Simulation summary

Bi₂O₃ (Iba2), compare: structure by RPBE → RPBE band gap 2.29 eV; vs observed: Bi2O3 (phase not stated): band gap 2.8 eV (300 K, direct)
Ba2BC2N2(CN) (Cm), compare: mixture by RPBE → RPBE band gap 1.48 eV
FLi (P4₂/mnm), compare: structure by RPBE → RPBE band gap 7.50 eV; vs observed: FLi (Fm-3m): band gap 14.0 eV (approximate value)
LaMgAl (Imma), compare: mixture by RPBE → RPBE band gap 0.00 eV